DFT results

Within RPBE on rescaled PBEsol geometries, a kink in the close-packed A ledge with a square microfacet on the (111) surface plane of Cu in Fm-3m, cubic (non-reconstructed (659) vicinal model, 8.8 Å between kinks, 8.3 Å terraces) (remark: the same calculation in r2SCAN+rVV10 missed its lab check) is found to have a mean thermal kink spacing x0 (independent-kink estimate, 25 °C) of 14 nm.